DFT results

Within PBE0-D3(BJ), the gas-phase reaction SiCl3OCH(CH2N(CH3)2)(CH3) → CH3CHCHN(CH3)CH3 + SiCl3OH is found to have a magnitude of the transition state's imaginary frequency of 1142 cm-1, a C-H distance in the transition state (breaking bond) of 1.221 Å, a C-O distance in the transition state (breaking bond) of 2.21 Å and a O-H distance in the transition state (forming bond) of 1.532 Å.

the gas-phase reaction AlMe2Cl + NH3 → AlMeCl(NH2) + CH4 was studied in PBE0-D3(BJ), where its magnitude of the transition state's imaginary frequency equals 1428 cm-1, its N-H distance in the transition state (breaking bond) equals 1.351 Å, its Al-C distance in the transition state (breaking bond) equals 2.153 Å, its C-H distance in the transition state (forming bond) equals 1.417 Å and its Al-N distance in the transition state (forming bond) equals 1.895 Å.

the gas-phase reaction Zn(NEtMe)2 → ZnH(NEtMe) + MeN=CHMe was studied in PBE0-D3(BJ), where its magnitude of the transition state's imaginary frequency equals 672 cm-1, its C-H distance in the transition state (breaking bond) equals 1.629 Å, its Zn-N distance in the transition state (breaking bond) equals 2.030 Å and its Zn-H distance in the transition state (forming bond) equals 1.679 Å.

Within PBE0-D3(BJ), the gas-phase reaction ZrCl3(OEt) → ZrCl3(OH) + C2H4 is found to have a magnitude of the transition state's imaginary frequency of 1355 cm-1, a C-H distance in the transition state (breaking bond) of 1.252 Å, a O-C distance in the transition state (breaking bond) of 2.142 Å and a O-H distance in the transition state (forming bond) of 1.501 Å.